Computed values

CsCu$_{2}$I$_{3}$ (Cmcm), +2.25% biaxial strain in the (010) plane / DFT-PBE / electron effective mass: 0.27 mₑ
SnI2, sheet, on the lattice of GeI2 / MS2 / electron effective mass: 0.27 mₑ
ordered Mg$_{0.25}$Cd$_{0.125}$Zn$_{0.625}$O (Cm), +1% biaxial strain in the (001) plane / DFT-PBEsol / electron effective mass: 0.18 mₑ
ZnGeO2 (P4/nmm) / DFT (LDA) / electron effective mass: 0.47 mₑ
BeHg$_{3}$Te$_{6}$Zn$_{2}$ (Cm) / DFT-r2SCAN / electron effective mass: 0.05 mₑ
ordered InP$_{0.8}$As$_{0.2}$ (I-4m2), +0.75% biaxial strain in the (001) plane / PBE+D4 (remark: doubtful: the gap is so narrow that the bands may be inverted) / electron effective mass: 0.03 mₑ
tetragonal K2NaScF6 (P4/mmm) / DFT-PBE (remark: doubtful) / electron effective mass: 4.38 mₑ
Zn2Cl3Br (P-6m2) / PBEsol+D3(BJ) / electron effective mass: 0.22 mₑ
Pb$_{6}$S$_{5}$Se (P-6m2) / DFT-PBE / electron effective mass: 0.26 mₑ
BaHfO$_{6}$PbSr (F-43m), on the lattice of BaSrHfTiO6 / DFT-r2SCAN / electron effective mass: 0.41 mₑ
Lu2Ge2O5 (P-3m1), at 2 GPa / DFT-r2SCAN / electron effective mass: 0.40 mₑ
ordered Hf$_{0.5}$Zr$_{0.5}$Se$_{2}$ (P2$_{1}$/m), -3% uniaxial strain along [100] / DFT-PBEsol / electron effective mass: 0.37 mₑ
GaN$_{3}$Y$_{2}$ (I4/mmm) / DFT-PBEsol / electron effective mass: 0.24 mₑ
ordered Hg$_{0.25}$Zn$_{0.75}$S (P3m1) / DFT-r2SCAN / electron effective mass: 0.17 mₑ
AlGa$_{5}$P$_{6}$ (P3m1), -0.5% uniaxial strain along [1-100] / DFT (LDA) (remark: doubtful) / electron effective mass: 0.16 mₑ
Ge$_{2}$IN (Pmn2$_{1}$) / rev-vdW-DF2 / electron effective mass: 0.55 mₑ